Simulation summary

compound; space group; system; expt.; method; result
tetragonal manganese disulphide; P4₂/mnm; -; MnS2 (Pa-3): ordered moment = 5 μB (for Mn, 4.2 K); LDA; "density of states within about 0.2 eV of the Fermi energy 0.776 states/eV per atom; largest on-site spin moment 1.535 μ_B"
B2 TiRu; -; +1.5% [111] uniaxial strain, lateral dimensions fixed; -; LDA; "density of states within about 0.2 eV of the Fermi energy 0.263 states/eV per atom; mean Fermi speed 7.016 10⁵ m/s; strain energy Es 3.389 meV per atom; uniaxial normal stress (compression negative) 5.322 GPa"
Mn; Pm-3n; -; -; r²SCAN; density of states within about 0.2 eV of the Fermi energy 1.741 states/eV per atom
CsCl-type cadmium monoxide; -; external pressure of 12 GPa; -; r²SCAN; "density of states within about 0.2 eV of the Fermi energy 0.204 states/eV per atom; mean Fermi speed 1.543 10⁵ m/s"
hexagonal Ti₂Sb; P6₃/mmc; -; -; WC; density of states within about 0.2 eV of the Fermi energy 1.282 states/eV per atom
MoP; P63/mmc; +2% biaxial strain in the (0001) plane; -; r²SCAN; "density of states within about 0.2 eV of the Fermi energy 0.408 states/eV per atom; mean Fermi speed 6.009 10⁵ m/s; strain energy Es 12.29 meV per atom; average in-plane stress (tensile positive) 6.851 GPa"
L12 TiRh₃; -; sheared by +5.4% between the [110] and [001] axes; -; BLYP; "density of states within about 0.2 eV of the Fermi energy 0.938 states/eV per atom; mean Fermi speed 4.017 10⁵ m/s"
Pt2Si; I4/mmm; +1% uniaxial strain along [110]; -; rSCAN; "density of states within about 0.2 eV of the Fermi energy 0.251 states/eV per atom; mean Fermi speed 10.51 10⁵ m/s"
quaternary Heusler CrFeCoGe; F-43m; biaxial ε∥ = +1.6%, (001) plane; -; PBEsol; "density of states within about 0.2 eV of the Fermi energy 0.754 states/eV per atom; mean Fermi speed 1.354 10⁵ m/s; degree of spin polarisation around EF 97.91 %; largest on-site spin moment 1.697 μ_B; magnetocrystalline anisotropy energy (positive for an easy axis) -0.028 meV per atom; volumetric magnetocrystalline anisotropy Kmc (positive for easy axis, negative for easy plane) -0.394 MJ/m³"
Rh2Pt5; C2/m; -; -; r²SCAN; density of states within about 0.2 eV of the Fermi energy 1.787 states/eV per atom
Cu6NAsBi2; Fm-3m; -; -; vdW-DF-C09; density of states within about 0.2 eV of the Fermi energy 0.795 states/eV per atom
orthorhombic Mn₃B₄; Immm; external pressure of 8 GPa; Mn3B4 (Immm) at ambient pressure: ordered moment = 0.44 μB (powder, for Mn, Mn at 4(g) site, neutron diffraction); r²SCAN; "density of states within about 0.2 eV of the Fermi energy 0.295 states/eV per atom; degree of spin polarisation around EF -1.30 %; largest on-site spin moment 2.455 μ_B"
orthorhombic Rh₃Pt₄; Immm; external pressure of 8 GPa; -; optB88-vdW; density of states within about 0.2 eV of the Fermi energy 1.743 states/eV per atom
ThFe2Si2; I4/mmm; -2.4% uniaxial strain along [100]; -; r²SCAN+rVV10; density of states within about 0.2 eV of the Fermi energy 0.609 states/eV per atom
orthorhombic TiNiCu₄Al₂; Pmmm; biaxial ε∥ = +2%, (010) plane; -; r²SCAN+rVV10; density of states within about 0.2 eV of the Fermi energy 0.549 states/eV per atom
tetragonal Ru₄Pt₃; I4/mmm; -; -; v2-sregTM; density of states within about 0.2 eV of the Fermi energy 0.862 states/eV per atom